First-principles data

PW91 predicts that Pb2SiGeO8 [Pm, no. 6] (remark: doubtful: it includes the strain energy of another functional's geometry) has an energy of formation of -1.31 eV per atom.
PET-MAD-S 1.6+D3(BJ) (machine-learned potential) gives HfSSe [P3m1, no. 156] an energy of formation of -1.72 eV per atom.